{"formula": "CaBe2Ge2-type CeNi2As2", "case": "(1 0 0) facet, d_slab = 8.3 Å", "xc": "MACE-MPA-0 (machine-learned potential)", "surface energy γ [J m-2]": 0.90}
{"formula": "LaY2ScO6", "sg": "Cm", "case": "(010) surface, 5.6 Å film", "xc": "HSE06", "surface energy γ [J m-2]": 1.19}
{"formula": "SrAuP", "sg": "I41md", "case": "(100) surface, 8.5 Å film", "xc": "r2SCAN+D3(BJ)", "surface energy γ [J m-2]": 1.16}
{"formula": "Zr3Fe", "sg": "Cmcm", "case": "(1 0 0) facet, d_slab = 4.9 Å", "xc": "PBEsol", "surface energy γ [J m-2]": 1.99}
{"formula": "RhNbO4", "sg": "P2/c", "case": "(0 1 0) facet, d_slab = 17.1 Å", "xc": "HISS", "remark": "doubtful: it includes the strain energy of another functional's geometry", "surface energy γ [J m-2]": 1.66}
{"formula": "Ba2HgAsSb", "sg": "P21/m", "case": "(0 1 0) facet, d_slab = 4.7 Å", "xc": "MACE-MPA-0+D3(BJ) (machine-learned potential)", "surface energy γ [J m-2]": 0.66}
{"formula": "InBiS2", "sg": "P21/m", "case": "(1 0 0) facet, d_slab = 12.5 Å", "xc": "HSE06", "remark": "doubtful: it includes the strain energy of another functional's geometry", "surface energy γ [J m-2]": 0.20}
{"formula": "Mg3S2Se", "sg": "Immm", "case": "(0 1 0) facet, d_slab = 13.2 Å", "xc": "PBEsol", "surface energy γ [J m-2]": 0.46}
{"formula": "AlGeO3", "sg": "P-31m", "case": "(11-20) facet, d_slab = 9.7 Å", "xc": "r2SCAN+D3(BJ)-ATM", "surface energy γ [J m-2]": 1.74}
{"formula": "Sc4GeO8", "sg": "C2/m", "case": "(100) surface, 10.1 Å film", "xc": "HSE06", "surface energy γ [J m-2]": 1.22}
{"formula": "MgAg5Ga6", "sg": "C2/m", "case": "(0 1 0) facet, d_slab = 8.8 Å", "xc": "PET-OMAD-S (machine-learned potential)", "surface energy γ [J m-2]": 0.81}
{"formula": "La2Y3", "sg": "R-3m", "case": "(0001) surface, 14.5 Å film", "xc": "BEEF-vdW", "surface energy γ [J m-2]": 1.08}
{"formula": "CoCrP2", "sg": "P21/m", "case": "(0 0 1) facet, d_slab = 17.3 Å", "xc": "N12", "remark": "doubtful: it includes the strain energy of another functional's geometry", "surface energy γ [J m-2]": 2.25}
{"formula": "Cd2SnS2Se", "sg": "P3m1", "case": "(11-20) facet, d_slab = 5.9 Å", "xc": "r2SCAN+D3(BJ)", "surface energy γ [J m-2]": 0.74}
{"formula": "ZnSnBi2", "sg": "I-42d", "case": "(1 1 0) facet, d_slab = 6.9 Å", "xc": "HSE06", "remark": "doubtful: it includes the strain energy of another functional's geometry", "surface energy γ [J m-2]": 0.38}
{"formula": "VMo", "sg": "P4/nmm", "case": "(1 0 0) facet, d_slab = 12.2 Å", "xc": "MS-B86bl", "remark": "doubtful: it includes the strain energy of another functional's geometry", "surface energy γ [J m-2]": 3.33}
{"formula": "copper germanide (Cu3Ge)", "sg": "I4/mmm", "case": "(1 0 0) facet, d_slab = 11.0 Å", "xc": "PBEsol", "surface energy γ [J m-2]": 1.41}
{"formula": "Mg3Sc4Rh", "sg": "P4/mmm", "case": "(1 1 0) facet, d_slab = 6.9 Å", "xc": "HSE06", "remark": "doubtful: it includes the strain energy of another functional's geometry", "surface energy γ [J m-2]": 1.17}
{"formula": "Mg3SSe2", "sg": "Immm", "case": "(0 0 1) facet, d_slab = 11.4 Å", "xc": "PET-OMAD-S (machine-learned potential)", "surface energy γ [J m-2]": 0.73}
{"formula": "KClF2", "sg": "R-3m", "case": "(11-20) facet, d_slab = 6.5 Å", "xc": "PET-MAD-S 1.6+D3(BJ) (machine-learned potential)", "surface energy γ [J m-2]": 0.24}
{"formula": "wilkmanite (trinickel tetraselenide)", "sg": "C2/m", "case": "(0 0 1) facet, d_slab = 5.3 Å", "xc": "PBEsol", "surface energy γ [J m-2]": 0.84}
{"formula": "Y3CBi", "sg": "P63/mmc", "case": "(10-10) facet, d_slab = 5.8 Å", "xc": "PBEsol", "surface energy γ [J m-2]": 0.67}
{"formula": "cadmium hexafluorozirconate (CdZrF6)", "sg": "Fm-3m", "case": "(0 0 1) facet, d_slab = 16.9 Å", "xc": "r2SCAN+rVV10", "surface energy γ [J m-2]": 0.37}
{"formula": "CuAu5Sn4", "sg": "I4", "case": "(1 1 0) facet, d_slab = 17.8 Å", "xc": "PET-MAD-S 1.6 (machine-learned potential)", "surface energy γ [J m-2]": 0.56}
{"formula": "MnAlB", "sg": "C2/m", "case": "(010) surface, 4.4 Å film", "xc": "PBEsol", "surface energy γ [J m-2]": 2.67}
{"formula": "LaNiGa3", "sg": "I-4m2", "case": "(1 0 0) facet, d_slab = 4.2 Å", "xc": "HISS+SOC", "remark": "doubtful: it includes the strain energy of another functional's geometry", "surface energy γ [J m-2]": 1.19}
{"formula": "AcOH", "sg": "R-3m", "case": "(10-10) facet, d_slab = 7.2 Å", "xc": "PBEsol", "surface energy γ [J m-2]": 1.04}
{"formula": "YNiZn3", "sg": "P21/m", "case": "(0 1 0) facet, d_slab = 8.0 Å", "xc": "HSE06", "remark": "doubtful: it includes the strain energy of another functional's geometry", "surface energy γ [J m-2]": 1.23}
{"formula": "barium disilicide (BaSi2)", "sg": "P6/mmm", "case": "(10-11) facet, d_slab = 8.7 Å", "xc": "HSE06", "remark": "doubtful: it includes the strain energy of another functional's geometry", "surface energy γ [J m-2]": 0.36}
{"formula": "In2GaP2Sb", "sg": "Imm2", "case": "(0 1 0) facet, d_slab = 6.3 Å", "xc": "r2SCAN", "surface energy γ [J m-2]": 0.75}
{"formula": "CdZn2SSe2", "sg": "I-4m2", "case": "(1 0 0) facet, d_slab = 4.0 Å", "xc": "HSE06", "surface energy γ [J m-2]": 0.27}
{"formula": "Pt5Al", "sg": "C2/m", "case": "(110) surface, 10.9 Å film", "xc": "EAM (force field)", "surface energy γ [J m-2]": 2.19}